We ran MACE-MPA-0 (machine-learned potential) on SiSn (Imm2) (-1.5% uniaxial strain along [001]) and found that its ΔE vs. the undeformed cell is 0.852 meV atom⁻¹ and its σ (uniaxial, tension positive) is -0.615 GPa.